Calculated properties

compound  system  method  remark  reacting hydrogen–hydrogen internuclear distance in the activated complex [Å]  length of the reacting Al–O bond in the transition-state structure [Å]  length of the reacting O–H bond in the transition-state structure [Å]  length of the reacting Al–H bond in the transition-state structure [Å]
amorphous SiO$_2$ with 4.1 OH per 100 Å² of surface  reaction O-H* + AlH3(NMe3) → O-AlH2(NMe3)* + H2 (AlH3(NMe3) = trihydrido(trimethylamine)aluminium) at a full inhibitor layer of (dimethylamino)trimethylsilane (bound by SiMe3(NMe2) + H* → SiC3H9* + C2H7N; 2.8 per nm²), 1.45 nm² cell  r²SCAN+rVV10  one patch of a glass that a learned potential made; the slab has a lower form  1.02  2.07  1.21  1.76